Calculated properties

## SnCSi [Imm2]
CHGNet 0.3.0 (machine-learned potential) results
lowest optical phonon at the zone centre (negative if imaginary): 53.65 cm⁻¹

## Mg₃Se₂Te [Imm2]
SevenNet-0 (machine-learned potential) results
lowest optical phonon at the zone centre (negative if imaginary): 60.68 cm⁻¹

## ordered MgSi₀.₅Ge₀.₅As₂ [I4̄]
HSE06 results
lowest optical phonon at the zone centre (negative if imaginary): 80.16 cm⁻¹

## SnInLaCa [F4̄3m]
BEEF-vdW results
lowest optical phonon at the zone centre (negative if imaginary): 94.35 cm⁻¹